DFT results

Within HSE06 on r2SCAN geometries, a Zn atom (bonded to 4 O; 3.16 Å from the defect) at an O vacancy holding one H (charge +1; as H on metal; the missing O was bonded to 1 In and 3 Zn; nearest metals Zn at 1.9 Å, In at 2.1 Å, Zn at 2.3 Å, Zn at 2.8 Å and Zn at 3.2 Å) in amorphous In-Zn oxide (In:Zn = 1:3) (remark: such values missed their lab check; a learned potential made the glass; the sign means little, as η is near 1) is found to have a C_Q(⁶⁷Zn) of 22.5 MHz.

A Cl atom (in CH3Cl2Si; bonded to Si) of reacted SiMeCl3 (split into CH3Cl2Si (on Al and O) and Cl (on Al)) on clean α-Al2O3(0001) (0.73 nm⁻² coverage) was studied in PBEsol ΔSCF on r2SCAN+rVV10 geometries (remark: its lab check passed, but had no case like this; other products may be lower), where its Cl 2p3/2 core-electron binding energy (CEBE) from the adsorbate-free substrate's vacuum level on a scale anchored to one measured line equals 204.92 eV.

Within B2GP-PLYP-D3(BJ)//ωB97X-D3(BJ), the gas-phase electron-impact dissociative ionization GeHF + e⁻ → H⁺ + GeF + 2e⁻ (remark: not checked against measurements) is found to have a thermodynamic energy threshold E_thr at 0 K of 16.32 eV.

O vacancy near the amorphous Al2O3/amorphous In3GaZn2O8 interface (6.7 Å into the amorphous In3GaZn2O8 from interface 2, total charge +1, reaction: H in the O vacancy → the vacancy + H on a nearby anion) was studied in HISS (remark: one path at one site in one model; not checked against measurements), where its barrier for the forward reaction equals 0.56 eV.

Within rev-vdW-DF2, subsurface interstitial O under the Al/Ni-terminated NiAl(110) surface (1.4 O atoms/nm², most stable site up to 2.15 Å deep) is found to have a perpendicular height of oxygen measured from the outermost atoms of the clean surface of -1.49 angstrom, a distance from the oxygen atom to its nearest aluminum neighbor of 1.82 angstrom, a distance from the oxygen atom to its nearest nickel neighbor of 1.94 angstrom and a partial charge on O from Bader analysis of -1.48 e.

Within HSE06 on r2SCAN+rVV10 geometries, a 180° domain wall on the (010) plane of Pca2_1 HfO2 (tetragonal pattern retained, polar layers in registry, +2% biaxial strain perpendicular to the polar axis) (remark: not checked against measurements) is found to have a computed electronic band gap (of a single domain, on the supercell's k-mesh) of 6.11 eV, a computed electronic band gap (with the walls, on the supercell's k-mesh) of 6.07 eV, an upward shift of the valence band top from its single-domain position of 0.04 eV and a ΔEc relative to a single domain of 0.01 eV.

Within rev-vdW-DF2, H2O adsorbed on Si-terminated CoSi2(111) (remark: this method missed its lab check on binding energies) is found to have a harmonic-oscillator adsorption free energy at 10 Pa, 200 °C of 0.73 eV, a harmonic-oscillator adsorption free energy at 10 Pa, 300 °C of 0.94 eV and a harmonic-oscillator adsorption free energy at 10 Pa, 400 °C of 1.15 eV.

Within r2SCAN-D4//PBE0-D3(BJ), the gas-phase reaction Ta(vinyl)F4 → TaHF4 + C2H2 (remark: not checked against measurements) is found to have a reaction enthalpy change, ΔH_rxn (298 K) of 208.5 kJ mol⁻¹.